DFT results

crystal; case; functional; remark; result
amorphous Al2O3 with 7.2 OH per nm²; "surface Al atom (bonded to 5 O, and to N of the adsorbate; 1.9 Å below the adsorbate-free surface's top heavy atom) beside intact adsorbed HNMe2, coverage 0.90 per nm²"; PBEsol ΔSCF on r²SCAN+rVV10 geometries; "one small patch, and a learned potential made the glass; the surface is metastable, as it has a lower form"; Al 2p3/2 CLS relative to the substrate component 0.51 eV
clean (110)-oriented RuAl surface; "surface Al atom (bonded to 6 Ru and 4 Al, and to Ta of the adsorbate; level with the adsorbate-free surface's top heavy atom; one of 2 alike) beside reacted TaCl5 (split into Cl4Ta (on Al and Ru) and Cl (on Al and Ru)), adsorbed at an areal density of 1.00/nm²"; r²SCAN ΔSCF on r²SCAN+rVV10 geometries; "its lab check passed, but had no case like this; other products may be lower"; "Al 2p3/2 CLS relative to the substrate component 0.29 eV; Al 2p3/2 BE shift from the substrate line (initial-state part only) 0.47 eV; final-state contribution to the Al 2p3/2 core-level shift relative to the substrate peak -0.18 eV"